Relaxed structures from a DFT study of RuCp2 adsorbed on fluorinated monoclinic HfO2(001), with 7.6 bridging F per nm²

They can include metastable forms and reference structures, such as a clean host or a free molecule. Learned potentials proposed many of the starting structures, and made any amorphous part.

A slab (C10F16H10Hf32O56Ru), relaxed in r2SCAN+rVV10 with the first 28 atoms held:
125
Lattice="10.179 0 0 0 10.3684 0 0 0 31" pbc="T T F"
F 4.031 1.17 5
F 9.121 1.17 5
F 4.032 6.354 5
F 9.121 6.354 5
O 4.256 3.743 5.235
O 9.346 3.743 5.235
O 4.256 8.927 5.235
O 9.346 8.927 5.235
F 1.398 0.967 5.609
F 6.487 0.967 5.609
F 1.398 6.151 5.609
F 6.488 6.151 5.609
Hf 3.034 4.912 6.149
Hf 8.123 4.912 6.149
Hf 3.034 10.096 6.149
Hf 8.123 10.096 6.149
Hf 0.001 2.387 6.374
Hf 5.09 2.387 6.374
Hf 0.001 7.572 6.374
Hf 5.09 7.572 6.374
O 1.676 3.53 6.748
O 6.765 3.53 6.748
O 1.676 8.714 6.748
O 6.765 8.714 6.748
O 3.606 1.24 7.465
O 8.695 1.24 7.466
O 3.606 6.424 7.466
O 8.695 6.424 7.465
O 4.037 3.889 7.769
O 9.127 3.889 7.769
O 4.039 9.073 7.77
O 9.124 9.073 7.775
O 0.852 1.597 8.264
O 5.944 1.597 8.264
O 0.853 6.781 8.263
O 5.941 6.784 8.263
Hf 2.46 2.774 8.662
Hf 7.551 2.775 8.666
Hf 2.461 7.957 8.664
Hf 7.546 7.96 8.669
Hf 4.716 0.223 9.115
Hf 9.796 0.227 9.115
Hf 4.706 5.412 9.112
Hf 9.795 5.41 9.112
O 6.36 4.221 9.446
O 1.271 9.403 9.447
O 1.265 4.215 9.452
O 6.365 9.402 9.462
O 3.143 1.325 10.053
O 8.229 1.324 10.058
O 3.139 6.51 10.055
O 8.228 6.511 10.056
O 3.611 3.85 10.339
O 8.706 3.843 10.343
O 3.622 9.029 10.345
O 8.709 9.034 10.363
O 0.396 0.947 10.956
O 5.487 0.947 10.958
O 0.39 6.133 10.954
O 5.488 6.141 10.95
Hf 2.046 4.944 11.286
Hf 7.145 4.949 11.281
Hf 2.05 10.122 11.283
Hf 7.153 10.137 11.312
Hf 4.284 2.398 11.721
Hf 9.381 2.392 11.741
Hf 4.305 7.588 11.736
Hf 9.384 7.587 11.742
O 0.821 3.562 12.134
O 5.902 3.57 12.107
O 0.841 8.722 12.112
O 5.928 8.744 12.137
O 2.696 1.281 12.633
O 7.807 1.297 12.649
O 2.722 6.466 12.637
O 7.801 6.477 12.644
O 3.158 3.933 12.924
O 8.243 3.946 12.915
O 3.167 9.117 12.922
O 8.265 9.14 12.971
O 5.035 1.677 13.634
O 10.135 1.67 13.674
O 5.068 6.848 13.67
O 10.163 6.823 13.659
Hf 1.67 2.765 14.012
Hf 6.732 2.781 13.987
Hf 1.672 7.944 14.006
Hf 6.77 7.957 14.029
Hf 3.724 0.262 14.245
Hf 3.719 5.449 14.255
Hf 8.808 5.439 14.259
Hf 8.789 0.283 14.363
F 0.301 9.369 14.716
F 0.295 4.218 14.779
F 5.38 4.233 14.771
F 5.382 9.415 14.762
O 2.498 1.416 15.178
O 7.408 1.381 15.151
O 2.484 6.595 15.186
O 7.575 6.585 15.187
F 7.857 3.941 15.386
F 2.753 3.975 15.395
F 7.827 9.142 15.441
F 2.757 9.16 15.391
H 9.908 1.758 16.008
C 9.774 1.117 16.873
H 1.477 10.264 16.934
H 1.21 4.5 17.343
C 0.576 0.22 17.424
H 7.857 1.915 17.712
C 8.733 1.304 17.848
H 3.172 2.809 18.028
C 1.284 3.977 18.284
Ru 0.451 1.993 18.658
C 2.335 3.081 18.652
C 0.113 10.199 18.713
C 9.056 0.499 18.975
C 0.366 4.055 19.373
H 9.644 4.649 19.401
H 0.615 9.514 19.379
H 8.465 0.403 19.872
C 2.066 2.607 19.973
C 0.847 3.207 20.418
H 2.675 1.918 20.537
H 0.376 3.052 21.377

A slab (C10F16H10Hf32O56Ru), relaxed in r2SCAN+rVV10 with the first 28 atoms held:
125
Lattice="10.179 0 0 0 10.3684 0 0 0 31" pbc="T T F"
F 4.031 1.17 5
F 9.121 1.17 5
F 4.032 6.354 5
F 9.121 6.354 5
O 4.256 3.743 5.235
O 9.346 3.743 5.235
O 4.256 8.927 5.235
O 9.346 8.927 5.235
F 1.398 0.967 5.609
F 6.487 0.967 5.609
F 1.398 6.151 5.609
F 6.488 6.151 5.609
Hf 3.034 4.912 6.149
Hf 8.123 4.912 6.149
Hf 3.034 10.096 6.149
Hf 8.123 10.096 6.149
Hf 0.001 2.387 6.374
Hf 5.09 2.387 6.374
Hf 0.001 7.572 6.374
Hf 5.09 7.572 6.374
O 1.676 3.53 6.748
O 6.765 3.53 6.748
O 1.676 8.714 6.748
O 6.765 8.714 6.748
O 3.606 1.24 7.465
O 8.695 1.24 7.466
O 3.606 6.424 7.466
O 8.695 6.424 7.465
O 4.037 3.889 7.769
O 9.127 3.888 7.769
O 4.039 9.073 7.77
O 9.124 9.073 7.775
O 0.851 1.597 8.264
O 5.943 1.597 8.264
O 0.853 6.78 8.263
O 5.941 6.784 8.263
Hf 2.459 2.773 8.662
Hf 7.551 2.774 8.666
Hf 2.461 7.957 8.664
Hf 7.546 7.96 8.669
Hf 4.715 0.223 9.115
Hf 9.795 0.227 9.115
Hf 4.705 5.411 9.112
Hf 9.795 5.41 9.112
O 6.359 4.22 9.446
O 1.271 9.402 9.446
O 1.265 4.214 9.452
O 6.365 9.401 9.462
O 3.143 1.324 10.053
O 8.228 1.323 10.058
O 3.138 6.509 10.055
O 8.228 6.511 10.056
O 3.61 3.849 10.339
O 8.705 3.842 10.343
O 3.621 9.028 10.344
O 8.708 9.033 10.362
O 5.488 6.14 10.95
O 0.395 0.946 10.957
O 5.486 0.947 10.958
O 0.389 6.132 10.954
Hf 2.045 4.943 11.286
Hf 7.144 4.948 11.281
Hf 2.049 10.121 11.283
Hf 7.153 10.136 11.312
Hf 4.283 2.397 11.721
Hf 9.38 2.391 11.742
Hf 4.304 7.587 11.735
Hf 9.383 7.586 11.742
O 0.82 3.561 12.135
O 5.901 3.569 12.107
O 0.841 8.72 12.11
O 5.928 8.742 12.137
O 2.694 1.28 12.634
O 7.805 1.296 12.649
O 2.721 6.465 12.637
O 7.8 6.476 12.644
O 3.157 3.931 12.925
O 8.242 3.945 12.915
O 3.166 9.116 12.921
O 8.264 9.139 12.971
O 5.033 1.677 13.634
O 10.133 1.669 13.675
O 5.067 6.847 13.669
O 10.163 6.821 13.658
Hf 1.668 2.764 14.013
Hf 6.731 2.78 13.986
Hf 1.672 7.942 14.005
Hf 6.769 7.956 14.029
Hf 3.722 0.261 14.245
Hf 3.718 5.448 14.256
Hf 8.807 5.437 14.259
Hf 8.788 0.281 14.364
F 0.3 9.367 14.712
F 0.293 4.216 14.782
F 5.379 4.231 14.771
F 5.381 9.415 14.761
O 7.405 1.379 15.15
O 2.495 1.414 15.179
O 2.483 6.594 15.186
O 7.574 6.583 15.187
F 7.856 3.94 15.386
F 2.75 3.974 15.396
F 7.825 9.14 15.441
F 2.757 9.159 15.391
H 9.899 1.746 16.018
C 9.763 1.088 16.871
H 1.479 10.254 16.928
C 0.572 0.194 17.417
H 1.177 4.466 17.378
H 7.831 1.852 17.708
C 8.714 1.25 17.841
H 3.142 2.788 18.083
C 1.243 3.94 18.319
Ru 0.419 1.95 18.672
C 2.295 3.051 18.696
C 0.105 10.151 18.697
C 9.038 0.433 18.959
C 0.309 4.007 19.396
H 9.583 4.594 19.414
H 0.609 9.461 19.356
H 8.442 0.318 19.851
C 2.012 2.568 20.011
C 0.782 3.157 20.443
H 2.618 1.88 20.579
H 0.3 2.994 21.394
